Within r2SCAN, Mg2Cd5STe6 (Cm) (uniaxially strained by +2% along [010], zero transverse strain) is found to have a mean distance to the nearest neighbour of 2.742 Å, a shortest distance from Cd to its first shell of neighbours of 2.590 Å and a longest distance from Cd to its first shell of neighbours of 2.865 Å.